Formula & Symmetry & System & Functional & Result \\
\hline
Mo$_{3}$Ru$_{3}$AgAl & Pmm2, orthorhombic & +1.5% shear deformation between [010] and [001] & HSE06 & density of states within about 0.2 eV of the Fermi energy 0.647 states/eV per atom; strain energy per atom 0.382 meV per atom; shear stress 0.568 GPa \\
InGa$_{2}$BP$_{4}$ & P$\bar{4}$m2, tetragonal & - & r2SCAN & crystal density 4.224 g cm⁻³; ⟨d$_{NN}$⟩ 2.274 Å; unit cell dimension a 3.728 Å; unit cell dimension c 11.00 Å; mean distance between the phosphorus site and the 4 closest atoms 2.323 Å \\